DFT results

Ti4Pt (space group #166), on the lattice of V4Pt by PET-OMat-S (machine-learned potential) => lowest optical phonon frequency at Γ (imaginary shown as negative) 182.8 cm⁻¹
LiPbP (space group #129) by PBEsol => C33 94.46 GPa, C44 14.67 GPa, Poisson's ratio νH in the Hill approximation 0.284, speed of sound (longitudinal, polycrystalline) 3.580 km s⁻¹, isotropic aggregate VS 1.968 km s⁻¹, ΘD (elastic) 240.8 K